Ba2 Cr1 O6 Os1 in P6₃mc, hexagonal, double counting: following, kelvin: 600; PBEsol+DMFT at 600 K, paramagnetic; gap in the paramagnetic DMFT spectral function: 0.0 eV; largest long-lived local moment along one axis in paramagnetic DMFT: 2.0 μ_B; largest DMFT instantaneous on-site magnetic moment (z component): 2.56 μ_B